Calculated properties

rhombohedral Fe1 In2 S1 Se3 (R3m, #160) was studied in r²SCAN+rVV10, where its formation energy equals -0.57 eV/atom.